Formula & Space group & Method & Result \\
\hline
Ac$_2$BiI$_2$ & R$\bar{3}$m & rev-vdW-DF2 & monolayer ionization potential 3.77 eV; vacuum-level shift from one side of a freestanding layer to the other 0.00 eV; theoretical band gap increase from bulk to freestanding monolayer 0.00 eV; total magnetic moment per area of an isolated single layer 0 μB per nm² \\
ZrCl & R$\bar{3}$m & optB86b-vdW & monolayer ionization potential 4.00 eV; vacuum-level shift from one side of a freestanding layer to the other 0.00 eV; theoretical band gap increase from bulk to freestanding monolayer 0.00 eV; total magnetic moment per area of an isolated single layer 0 μB per nm²; E$_{exf}$ 20.2 meV Å⁻² \\